Sc₂SeO (R3̄m, No. 166); WC; electronic density of states near the Fermi level (within about 0.2 eV): 0.209 states/eV per atom; average electron speed at the Fermi level: 2.631 10⁵ m/s
Au₂Mg₂Ba (I4/mmm, No. 139); hybrid DFT (HSE06); incompressibility: 45 GPa
Cd₆SeS₃Te₂ (C2, No. 5), strained +3.6% in shear between [100] and [010]; revTPSS; theoretical direct gap Eg,dir: 0.665 eV
LuBa₂O₃Br (P4/nmm, No. 129); DFT (r2SCAN); crystal density: 6.611 g/cm3; mean NN distance: 2.443 Å; unit-cell edge length a: 4.352 Å; cell parameter along the c axis: 15.32 Å; average nearest-neighbor distance at the 5-coordinate Lu site: 2.176 Å